Calculated properties

one H atom captured in an O vacancy in a-InSnZnO_x (In:Sn:Zn = 1:1:1), site average by r2SCAN (remark: a learned potential made the glass; not checked against measurements) => reaction energy per H for filling the vacancy from H2 gas (negative = favorable), charge state 0 when empty and +1 when filled, Fermi level at the CBM -0.61 eV, reaction energy per H for filling the vacancy from H2 gas (negative = favorable), charge state +2 when empty and +1 when filled, Fermi level at the CBM -0.08 eV
one H atom captured in an O vacancy in a-AlSnZnO_x (Al:Sn:Zn = 1:2:4), site average by HSE06 (remark: a learned potential made the glass; not checked against measurements) => reaction energy per H for filling the vacancy from H2 gas (negative = favorable), charge state 0 when empty and +1 when filled, Fermi level at the CBM -0.24 eV, reaction energy per H for filling the vacancy from H2 gas (negative = favorable), charge state +2 when empty and +1 when filled, Fermi level at the CBM -0.62 eV
an O vacancy holding one H in amorphous In-Sb oxide (In:Sb = 5:1), mean over sites by r2SCAN (remark: a learned potential made the glass; not checked against measurements) => reaction energy per H for filling the vacancy from H2 gas (negative = favorable), charge state 0 when empty and +1 when filled, Fermi level at the CBM -0.48 eV, reaction energy per H for filling the vacancy from H2 gas (negative = favorable), charge state +2 when empty and +1 when filled, Fermi level at the CBM 0.51 eV
one H atom captured in an O vacancy in a-InHfZnO_x (In:Hf:Zn = 3:1:2), site average by r2SCAN (remark: a learned potential made the glass; not checked against measurements) => reaction energy per H for filling the vacancy from H2 gas (negative = favorable), charge state 0 when empty and +1 when filled, Fermi level at the CBM -0.56 eV, reaction energy per H for filling the vacancy from H2 gas (negative = favorable), charge state +2 when empty and +1 when filled, Fermi level at the CBM -0.27 eV